Calculated properties

HSE06 gives interstitial P in CaF2 (Fm-3m) (remark: this charge state isn't settled) a distance from the P atom to its nearest neighbour, F (charge +5) of 1.59 Å, a distance from the P atom to its nearest neighbour, F (charge +3) of 1.65 Å, a distance from the P atom to its nearest neighbour, F (charge +1) of 1.97 Å, a distance from the P atom to its nearest neighbour, F (charge 0) of 1.89 Å, a distance from the P atom to its nearest neighbour, F (charge -1) of 1.80 Å and a distance from the P atom to its nearest neighbour, Ca (charge -3) of 2.48 Å.

HSE06 predicts that wurtzite GaN co-doped with Zn (4.17% of cation sites) and Nb (2.08% of cation sites) (cell and ions relaxed to zero stress, single Ga<sub>45</sub>Zn<sub>2</sub>NbN<sub>48</sub> SQS cell) (remark: this method missed its lab check) has a theoretical band gap (counting any defect levels) of 3.03 eV.

r2SCAN on rescaled PBEsol geometries gives a freestanding NW (wire axis ∥ [100], D = 1.25 nm) of platinum (Pt) (Fm-3m) (32-atom repeat unit) a density of states at the Fermi level of 2.26 states/(eV atom).

ωB97X-D3(BJ) (ωB97X-V for some structures) predicts that the gas-phase reaction RuO4 + SiH3NHSiH3 → RuO3(N(SiH3)2)(OH) (second reactant: a molecular model of an imide bridge; surface modeled: silicon nitride) (remark: a species has a lower, rearranged form) has a reaction entropy at 298 K and 1 bar of -166.1 J/(mol K) and a zero-point contribution to the reaction enthalpy of 5.0 kJ/mol.